DFT results

compound & system & theory & remark & result \\
\hline
a-InGaZnO (In:Ga:Zn = 2:1:3) & Zn atom (bonded to 4 O and 1 H; to 5 O without the defect; 2.15 Å from the defect) at an O vacancy holding one H (charge -1; as H on metal; the missing O was bonded to 1 In and 3 Zn; nearest metals Zn at 2.0 Å, Zn at 2.2 Å, In at 2.2 Å, Zn at 2.4 Å and Zn at 3.2 Å) & r2SCAN & such values missed their lab check; a learned potential made the glass; it may ionize in a larger cell; metals trap two of the electrons, and in HSE06 such forms are almost never as stable as charge +1 & ⁶⁷Zn NQCC (C_Q) -25.0 MHz; η$_Q$ 0.75 \\
amorphous In-Zn oxide (In:Zn = 1:5) & Zn atom (bonded to 4 O; to 5 O without the defect; 2.31 Å from the defect) at an O vacancy (charge 0; the missing O was bonded to 2 In and 2 Zn; nearest metals Zn at 1.7 Å, In at 1.9 Å, In at 2.3 Å, Zn at 2.3 Å and Zn at 2.9 Å) & LAK on r2SCAN geometries & such values missed their lab check; a learned potential made the glass; it may ionize in a larger cell & ⁶⁷Zn NQCC (C_Q) 14.0 MHz \\
amorphous Ga-Zn oxide (Ga:Zn = 1:5) & Zn atom (bonded to 4 O at 1.89 to 2.05 Å), defect-free, quenched sample 3 & HSE06 on r2SCAN geometries & such values missed their lab check; a learned potential made the glass & ⁶⁷Zn NQCC (C_Q) -16.8 MHz \\
a-InGaZnO (In:Ga:Zn = 10:1:1) & Zn atom (bonded to 5 O at 2.01 to 2.44 Å), pristine structure from quench run 6 & HSE06 on r2SCAN geometries & such values missed their lab check; a learned potential made the glass & ⁶⁷Zn NQCC (C_Q) -16.7 MHz \\
amorphous gallium-zinc oxide (1:2 Ga:Zn) & Zn atom (bonded to 4 O; 3.88 Å from the defect) at an O vacancy (charge 0; the missing O was bonded to 1 Ga and 3 Zn; nearest metals Zn at 1.7 Å, Zn at 1.8 Å, Zn at 1.9 Å, Ga at 3.0 Å and Zn at 3.2 Å) & HSE06 on r2SCAN geometries & such values missed their lab check; a learned potential made the glass; includes a lasting rearrangement of the glass & ⁶⁷Zn NQCC (C_Q) -19.1 MHz \\
a-InGaZnO (In:Ga:Zn = 1:3:6) & Zn atom (bonded to 4 O; to 5 O without the defect; 2.49 Å from the defect) at an O vacancy holding two H (charge +2; as one H on metal and a hydroxyl; the missing O was bonded to 3 In and 1 Zn; nearest metals In at 2.2 Å, In at 2.4 Å, Zn at 2.5 Å, In at 3.1 Å and In at 3.2 Å) & HSE06 on r2SCAN geometries & such values missed their lab check; a learned potential made the glass & ⁶⁷Zn NQCC (C_Q) 22.1 MHz \\
amorphous indium-zinc oxide (1:3 In:Zn) & Zn atom (bonded to 3 O; to 4 O without the defect; 3.16 Å from the defect) at an O vacancy holding two H (charge 0; as two H on metals; the missing O was bonded to 4 Zn; nearest metals Zn at 1.7 Å, Zn at 2.0 Å, Zn at 2.5 Å, Zn at 3.1 Å and Zn at 3.4 Å) & HSE06 on r2SCAN geometries & such values missed their lab check; a learned potential made the glass; includes a lasting rearrangement of the glass & ⁶⁷Zn NQCC (C_Q) 53.4 MHz \\
amorphous gallium-zinc oxide (1:1 Ga:Zn) & Zn atom (bonded to 4 O; to 5 O without the defect; 3.97 Å from the defect) at interstitial H (charge -1; as H on metal; nearest metals Ga at 1.6 Å, Zn at 1.7 Å, Zn at 2.7 Å, Ga at 2.7 Å and Ga at 3.2 Å) & r2SCAN & such values missed their lab check; a learned potential made the glass; usually not the lowest form at this charge; includes a lasting rearrangement of the glass & ⁶⁷Zn NQCC (C_Q) 14.8 MHz; η$_Q$ 0.78 \\
amorphous indium-zinc oxide (1:2 In:Zn) & Zn atom (bonded to 4 O; 2.91 Å from the defect) at an O vacancy with one H 3.9 Å away (charge -1; as H on metal; the missing O was bonded to 1 In and 3 Zn; the metals nearest to the vacant site are In at 1.7 Å, Zn at 1.8 Å, In at 2.4 Å, In at 2.5 Å and Zn at 3.2 Å) & r2SCAN & such values missed their lab check; a learned potential made the glass; it may ionize in a larger cell; metals trap two of the electrons, and in HSE06 such forms are almost never as stable as charge +1; includes a lasting rearrangement of the glass & ⁶⁷Zn NQCC (C_Q) 18.5 MHz; η$_Q$ 0.30 \\
amorphous In-Zn oxide (In:Zn = 2:1) & Zn atom (bonded to 4 O at 1.92 to 2.04 Å), defect-free, quenched sample 5 & HSE06 on r2SCAN geometries & such values missed their lab check; a learned potential made the glass & ⁶⁷Zn NQCC (C_Q) 18.3 MHz \\
a-InGaZnO (In:Ga:Zn = 5:1:6) & Zn atom (bonded to 5 O; to 4 O without the defect; 2.05 Å from the defect) at an O vacancy holding one H (charge +1; as H on metal; the missing O was bonded to 2 In and 2 Zn; nearest metals Zn at 2.0 Å, In at 2.1 Å, In at 2.1 Å, Ga at 3.7 Å and Ga at 3.7 Å) & LAK on r2SCAN geometries & such values missed their lab check; a learned potential made the glass; includes a lasting rearrangement of the glass & ⁶⁷Zn NQCC (C_Q) -27.3 MHz \\
amorphous InGaZnO4 (cooled at 270 K/ps) & Zn atom (bonded to 4 O; 2.63 Å from the defect) at an O vacancy with one H 3.6 Å away (charge -1; as H on metal; the missing O was bonded to 2 In and 1 Ga; the metals nearest to the vacant site are Zn at 1.5 Å, In at 1.9 Å, Zn at 2.1 Å, Zn at 2.6 Å and Ga at 3.0 Å) & r2SCAN & such values missed their lab check; a learned potential made the glass; metals trap two of the electrons, and in HSE06 such forms are almost never as stable as charge +1; includes a lasting rearrangement of the glass & ⁶⁷Zn NQCC (C_Q) 35.6 MHz; η$_Q$ 0.43 \\